Calculated properties

When BaLaAuTe₃ [P2₁/m, No. 11] is calculated with r²SCAN+rVV10, the enthalpy of formation is -1.49 eV per atom.

When LaAuIn [P-62m, No. 189] is calculated with r2SCAN, the σ_abs/V for a small spherical nanoparticle in water at λ = 400–700 nm is 17 μm²/μm³ and the σ_abs/V for a small spherical nanoparticle in water at λ = 700–1350 nm is 4.3 μm²/μm³.

We ran r²SCAN+rVV10 on LaHBrF [R-3m, No. 166] and found that its mean Bader charge on lanthanum atoms is 2.09 e, its mean Bader charge on hydrogen atoms is -0.61 e, its mean Bader charge on bromine atoms is -0.66 e and its mean Bader charge on fluorine atoms is -0.82 e.

When BiCo₂BP₂O₁₀ [P2₁/m, No. 11] is calculated with r²SCAN+U, the C11 is 182 GPa, the C12 is 70.5 GPa, the C13 is 73.4 GPa, the C22 is 236 GPa, the C23 is 77.2 GPa and the C33 is 196 GPa.